Calculated properties

According to a mean-field microkinetic model on rev-vdW-DF2 (worse than guessing on published processes), thermal ALD of Rh on Rh(211) from Rh(MeCp)(chd), then CH3OH (doses: 10 Pa for 2 s then 100 Pa for 10 s, with 5 s purges, chd: 1,3-cyclohexadiene) (remark: this model missed its lab check; every site acts as a step edge in the model; the precursor already loosens a ligand as it lands; the model has no sink for the precursor's carbon, so any that stays limits growth; by-products leave only because the model's crowding weakens their binding; unlimited, CVD-like growth from an endless supply of gas, with solid C favoured; not yet steady) has a net GPC (Rh, 200 °C) of 1.7 atoms/nm².